Computed values

| crystal | space group | system | theory | remark | result |
|---|---|---|---|---|---|
| transition state of the gas-phase ligand exchange Pt(MeCp)(CH3)3 + Al(CH3)3 → Pt(CH3)4 + Al(MeCp)(CH3)2 | - | 2-step reaction in the singlet state, step 1 | ωB97X-D3(BJ) | - | Pt-C distance (bond that the reaction breaks) 2.29 Å; Pt-C Mayer bond order (bond that the reaction breaks) 1.02; Al-C distance (bond that the reaction breaks) 1.98 Å; Al-C Mayer bond order (bond that the reaction breaks) 0.98; Pt-C distance (bond that the reaction forms) 3.05 Å; Pt-C Mayer bond order (bond that the reaction forms) 0.15 |
| an O dangling bond (backed by two Hf) near the interface of amorphous HfO2 on monolayer WS2 | - | 1.2 Å into the amorphous HfO2 from interface 1 | r²SCAN+rVV10 | one site in one model; shallow levels aren't counted | stable charge across the gap of monolayer WS2 -1 e |
| SiCl₄/NH-terminated TiN(111), NH filling the next N layer | - | molecular adsorption, coverage 1.08 nm⁻² | RPA@PBEsol//r²SCAN+rVV10 | not checked against measurements; an idealized termination | adsorption energy (negative if bound) -0.32 eV |
| *AlCl₂F → *AlCl₂ + *F on the Al/Ir-terminated IrAl(110) facet | - | - | rev-vdW-DF2 | the saddle is mainly another motion than the bond's breaking | Al-F distance in the transition state (breaking bond) 3.95 Å; magnitude of the transition state's imaginary frequency (rigid slab) 20 cm-1; net Bader charge on the adsorbate in the transition state -0.30 e; zero-point correction to the forward barrier -0.02 eV |
| 3C-silicon carbide | - | Re dopant on a C site | G₀W₀@r²SCAN + r²SCAN relaxation energies | spin-orbit coupling matters here, and is left out; less sure for a partly filled d or f shell; an unsure finite-size correction; not converged with the cell's size; not checked against measurements | transition level above valence band (+3/+2) 0.31 eV |
| the reaction PO* → O* + P* on Si-terminated MnP-type RhSi(011) (axes b < a < c) | - | - | r²SCAN+rVV10//rev-vdW-DF2 | the same calculation in rev-vdW-DF2 missed its lab check | activation barrier from the adsorbed reactant 1.14 eV |
| germanium (Ge) | - | substitutional Pb atom, N_defect = 1E+20 cm-3, zero defect charge | HSE06 (partly with r²SCAN force constants) + T-matrix and Boltzmann transport | the same calculation in r2SCAN missed its lab check | lattice thermal conductivity at 200 K 54.3 W/(m K); lattice thermal conductivity at 400 K 30.8 W/(m K); lattice thermal conductivity at 600 K 21.8 W/(m K) |
| a Ga dangling bond (backed by three As) with Si in place of the Ga near the interface of Al2O3 on In0.5Ga0.5As(110) | - | 0.8 Å into the In0.5Ga0.5As from interface 2, the lower (110) face of In0.5Ga0.5As against Al2O3 | hybrid DFT (HSE06) | one site in one model; this method missed its lab check | transition level above valence band of In0.5Ga0.5As (+2/+1) 0.11 eV; transition level above valence band of In0.5Ga0.5As (+1/0) 0.52 eV |
| O solute in an interstitial site of the asymmetric Σ17 (61.9°) (1 5̄ 5)/(7̄ 1̄ 1) grain boundary of bcc Mo | - | site 3 of 60, sorted from most to least stable with an ML potential, 0.71 solute atoms nm⁻² | DFT (r2SCAN) | the solute changed the boundary's structure | shortest O-Mo distance 2.05 Å; Bader charge of the O solute -1.23 e; Voronoi volume of the O solute 12.1 Å³ |
| an O vacancy with added N near the interface of amorphous SiO2 on amorphous InGaZnO4 (model 2) | - | 1.8 Å into the amorphous SiO2 from interface 2 | HISS | one site in one model; not checked against measurements | passivation reaction energy (negative if exothermic) exchanging atoms with N2 molecules (Fermi level at mid-gap of amorphous InGaZnO4) 3.48 eV; passivation reaction energy (negative if exothermic) from NH3, releasing 3/2 H2 (Fermi level at mid-gap of amorphous InGaZnO4) 4.71 eV |
| third transition state for H₃PO₄-assisted hydrolysis of the Si–N bond in the silicon nitride cluster model Si(NHSiH₃)F₂-NHSiH₃ in aqueous solution | - | 3 further explicit waters, etchant at 1 mol/L, associative path; at this point: H transfer | B3LYP-D4/C-PCM | - | Si-N distance (bond to the leaving group) 1.797 Å; magnitude of the imaginary frequency 909 cm-1 |
| gas-phase dissociative ionization e⁻ + La(iPr-fmd)2 → La(iPr-fmd)⁺ (rearranged) + iPr-fmd + 2 e⁻ | - | iPr-fmd: N,N'-diisopropylformamidinato | r²SCAN-D4//ωB97X-D3(BJ) | not checked against measurements | thermochemical threshold energy at 0 K 8.98 eV |
| Si0.5Ge0.5(100)-(2×1), with one H on each dimer atom | - | surface Si atom (bonded to Si and 2 Ge, and to O of the adsorbate; 0.1 Å below the adsorbate-free surface's top heavy atom) beside reacted hexafluoroacetylacetone (enol) (turned into C5H3F6O2 (with H from the slab, on Si)), coverage 0.82 per nm² | r²SCAN+rVV10 | one random arrangement of the alloy; other products may be lower | bond length Si-Si 2.36 Å; shortest bond length Si-Ge 2.40 Å; longest bond length Si-Ge 2.44 Å; bond length Si-O (to the adsorbate) 1.68 Å |
| platinum dialuminide (PtAl₂) | Fm3̄m | C1 (fluorite) structure, fully relaxed tensile deformation in the [111] direction | RPBE | - | true tensile stress (at 1% tensile strain) 1.18 GPa; true tensile stress (at 2.5% tensile strain) 2.74 GPa; true tensile stress (at 5% tensile strain) 5.33 GPa; true tensile stress (at 7.5% tensile strain) 7.64 GPa; true tensile stress (at 10% tensile strain) 9.56 GPa; true tensile stress (at 12.5% tensile strain) 10.9 GPa |
| amorphous HfO₂ with 6.7 OH/nm² | - | reaction [C4H10O3Si]H* + HfCp(NMe2)3 → [C4H10O3Si]Hf(C5H5)(NMe2)2* + HNMe2 (HfCp(NMe2)3 = (cyclopentadienyl)tris(dimethylamido)hafnium) at a full inhibitor layer of butyltrihydroxysilane (bound by Si(nBu)(OH)3 + OH* → SiC4H11O3* + H2O; 4.2 per nm²), 1.19 nm² of surface per supercell | rev-vdW-DF2//r²SCAN+rVV10 | not checked against measurements; one patch of a glass that a learned potential made; the reference layer relaxed to a lower form; the separated products may be too high | reaction energy (from the separated reactants to the separated products) -0.44 eV |
| interstitial hydrogen in amorphous gallium zinc oxide (Ga:Zn = 2:1) | - | simulation cell of 168 atoms, sample ID 5 | HISS + transition-state theory with r²SCAN prefactors | a learned potential made the glass; the activation energy is too high, to judge by measurements | log10 of the defect's diffusivity in cm²/s (at 100 °C, Fermi level at the conduction band minimum, with trapping at charge -1) -35.6; log10 of the defect's diffusivity in cm²/s (at 200 °C, Fermi level at the conduction band minimum, with trapping at charge -1) -28.2; log10 of the defect's diffusivity in cm²/s (at 300 °C, Fermi level at the conduction band minimum, with trapping at charge -1) -23.4; log10 of the defect's diffusivity in cm²/s (at 400 °C, Fermi level at the conduction band minimum, with trapping at charge -1) -20.1 |